First-principles data

At the revPBE level, NbTi3O8 (space group P2/m) (remark: doubtful) shows a density of states within about 0.4 eV of the Fermi level of 0.339 states/eV per atom. At the optB88-vdW level, NbZrTi2O8 (space group P-4m2) (remark: doubtful) shows a density of states within about 0.4 eV of the Fermi level of 0.345 states/eV per atom and a spin polarisation near the Fermi level of 60.79 %. At the DFT-LDA level, Co9PtNi2 (space group P4/mmm) ((001) biaxial strain, ε = +4.5%) shows a density of states within about 0.4 eV of the Fermi level of 1.220 states/eV per atom, a spin polarisation near the Fermi level of -63.04 % and a largest spin moment on one atom of 1.710 μB. At the WC level, Hf3WO8 (space group Pmmm) (+3% (001) biaxial strain, out-of-plane dimension fixed) (remark: doubtful: the average over energy may be far from the value at the Fermi level itself, and can even change the other way) shows a density of states within about 0.4 eV of the Fermi level of 0.414 states/eV per atom. According to PBE+D3, Si7C4Ge3 (space group Cm) (+1.5% uniaxial strain along [001]) has a density of states within about 0.4 eV of the Fermi level of 0.134 states/eV per atom, an energy relative to the unstrained cell of 1.547 meV/atom and a uniaxial stress, positive in tension of 2.500 GPa. At the PBE+D3(BJ) level, Mo3ReS8 (space group Pm) (-0.8% biaxial strain in the (001) plane) shows a density of states within about 0.4 eV of the Fermi level of 0.235 states/eV per atom, an energy relative to the unstrained cell of 1.677 meV/atom and a mean in-plane stress, positive in tension of -1.878 GPa. At the DFT-LDA level, Hf3CN2 (space group P-3m1) shows a density of states within about 0.4 eV of the Fermi level of 0.248 states/eV per atom. At the r²SCAN+rVV10 level, NbWMo2Se8 (space group P3m1) shows a density of states within about 0.4 eV of the Fermi level of 0.205 states/eV per atom. At the SCAN level, niobium disulfide (space group Pa-3) (under 8 GPa) shows a density of states within about 0.4 eV of the Fermi level of 0.782 states/eV per atom. According to DFT (r2SCAN), Cs2LiTe3 (space group Cmcm) (remark: doubtful) has a density of states within about 0.4 eV of the Fermi level of 0.391 states/eV per atom. At the DFT (PBEsol) level, V3N5 (space group Cmcm) (at the lattice parameters of Ta3N5) shows a density of states within about 0.4 eV of the Fermi level of 0.161 states/eV per atom. According to DFT (PBE), hexagonal pentatitanium trisilicide (remark: doubtful: the average over energy may be far from the value at the Fermi level itself, and can even change the other way) has a density of states within about 0.4 eV of the Fermi level of 0.724 states/eV per atom. At the AM05 level, MnZr2MoB8 (space group Pmmm) shows a density of states within about 0.4 eV of the Fermi level of 0.337 states/eV per atom, a spin polarisation near the Fermi level of 17.90 % and a largest spin moment on one atom of 2.586 μB. At the WC level, HfMoSi (space group Pnma) shows a density of states within about 0.4 eV of the Fermi level of 0.431 states/eV per atom. At the MS2 level, Au5In (space group Pmm2) shows a density of states within about 0.4 eV of the Fermi level of 0.302 states/eV per atom. According to DFT (r2SCAN), GaAl5N5P (space group P3m1) has a density of states within about 0.4 eV of the Fermi level of 0.064 states/eV per atom. According to DFT (PBE), In3Ga3N4As2 (space group Cm) (+3% biaxial strain in the (001) plane) has a density of states within about 0.4 eV of the Fermi level of 0.085 states/eV per atom. At the GFN1-xTB (tight binding) level, Mo3TaS6Se2 (space group P3m1) (-4.5% biaxial strain in the (0001) plane) (remark: doubtful: it relaxed to a cell whose proportions differ from the given one's by over 8%) shows a density of states within about 0.4 eV of the Fermi level of 0.224 states/eV per atom, an energy relative to the unstrained cell of 45.00 meV/atom and a mean in-plane stress, positive in tension of -9.650 GPa. At the PBE+D3(BJ) level, ReSSe (space group P3m1) (at the lattice parameters of WSSe) shows a density of states within about 0.4 eV of the Fermi level of 0.791 states/eV per atom, a spin polarisation near the Fermi level of 2.42 % and a largest spin moment on one atom of 0.163 μB. According to PW91, Ti3Cu2Ag (space group Pmmn) has a density of states within about 0.4 eV of the Fermi level of 0.622 states/eV per atom. At the DFT (r2SCAN) level, Ti3Mo5N8 (space group Pmm2) shows a density of states within about 0.4 eV of the Fermi level of 0.305 states/eV per atom. At the DFT (PBE) level, Pt5Pd3Pb2Ge2 (space group Pmm2) (under 4.5 GPa) shows a density of states within about 0.4 eV of the Fermi level of 0.395 states/eV per atom. At the RPBE level, TaNbC2 (space group P-6) (under 5 GPa) shows a density of states within about 0.4 eV of the Fermi level of 0.526 states/eV per atom. According to DFT (PBE), MnFe2Pt2Ni7 (space group Pmmm) (under uniaxial strain of -1% in the [001] direction) has a density of states within about 0.4 eV of the Fermi level of 0.873 states/eV per atom, a spin polarisation near the Fermi level of -36.83 %, a largest spin moment on one atom of 3.509 μB, an energy relative to the unstrained cell of 0.521 meV/atom and a uniaxial stress, positive in tension of -1.481 GPa.